DFT results

formula  symmetry  theory  computed direct band gap [eV]
MgZn2Se3  P3m1  GW (G0W0@PBE)  2.432
SrCdHf2O6  Fm-3m  PBE0  1.940